First-principles data

[DFT (LDA)] bilayer of GaSe-type GaInSe2 (Se-Ga-In-Se from the bottom) on ZrSe2 in AbC CaaC stacking, site letters run upward, cations lowercase and anions uppercase, layers constrained to equal in-plane lattice constants (remark: not checked against measurements): energy relative to AbC AbbA stacking = 85.21 meV per unit cell, perpendicular distance between facing atomic planes of neighbouring layers = 3.605 Å, potential step ΔV (upper minus lower vacuum) = -70.7 mV